According to r2SCAN, NbIrB₃(0 0 1) (space group Cmcm, #63) (7.9 Å thin film) has a density of states within about 0.2 eV of the Fermi level of 0.279 states/eV per atom.
According to mBEEF, YNiSiN(1 0 0) (space group P4/nmm, #129) (9.0 Å thin film) has a density of states within about 0.2 eV of the Fermi level of 0.561 states/eV per atom.
According to r2SCAN, Ag₂Cu₃Al₈(1 1 0) (space group Cmmm, #65) (6.8 Å thin film) (remark: doubtful) has a density of states within about 0.2 eV of the Fermi level of 0.353 states/eV per atom.
According to HSE06, Mg₂NiAg (space group Fm-3m, #225) has a density of states within about 0.2 eV of the Fermi level of 0.333 states/eV per atom and a mean Fermi velocity of 10.64 10⁵ m/s.
According to HSE12, Hf₄ZrC₂N₃(1 0 0) (space group C2/m, #12) (4.7 Å thin film) has a density of states within about 0.2 eV of the Fermi level of 0.439 states/eV per atom.
At the r2SCAN level, FePd₂Au(1 1 0) (space group P4/mmm, #123) (3.9 Å thin film) shows a density of states within about 0.2 eV of the Fermi level of 0.516 states/eV per atom, a spin polarisation near the Fermi level of -50.56 % and a largest spin moment on one atom of 3.606 μB.
According to HSEsol+SOC, marcasite-type ruthenium dinitride(1 0 0) (10.2 Å thin film) has a density of states within about 0.2 eV of the Fermi level of 0.292 states/eV per atom.
At the HSE06 level, the (11-20) surface of ScPd2AgGa2 (space group P-3m1) (8.8 Å film) shows a density of states within about 0.2 eV of the Fermi level of 0.361 states/eV per atom.
At the r2SCAN level, PdAuSnBi(11-20) (space group P3m1, #156) (6.4 Å thin film) (remark: doubtful) shows a density of states within about 0.2 eV of the Fermi level of 0.679 states/eV per atom.
According to LDA, a 2D sheet of TaMo₃Se₈ (space group Pm, #6) (1-layer) has a density of states within about 0.2 eV of the Fermi level of 0.383 states/eV per atom.
At the vdW-DF-C09 level, the (100) surface of Ir3Co (space group Imm2) (5.4 Å film) shows a density of states within about 0.2 eV of the Fermi level of 1.699 states/eV per atom, a spin polarisation near the Fermi level of -12.18 % and a largest spin moment on one atom of 1.691 μB.
At the WC level, the (001) surface of Ti2Nb2C3 (space group C2/m) (5.3 Å film) shows a density of states within about 0.2 eV of the Fermi level of 0.862 states/eV per atom.
At the AM05 level, the (100) surface of TiPt5 (space group Cmmm) (9.7 Å film) shows a density of states within about 0.2 eV of the Fermi level of 0.809 states/eV per atom.
At the PBEsol level, InSn₃(0001) (space group P6₃/mmc, #194) (10.9 Å thin film) (remark: doubtful) shows a density of states within about 0.2 eV of the Fermi level of 0.505 states/eV per atom.
According to r2SCAN, IrPt₈(0 0 1) (space group I4/mmm, #139) (7.8 Å thin film) has a density of states within about 0.2 eV of the Fermi level of 1.518 states/eV per atom.
At the r2SCAN level, the (100) surface of RuCu5 (space group C2/m) (3.8 Å film) shows a density of states within about 0.2 eV of the Fermi level of 0.825 states/eV per atom.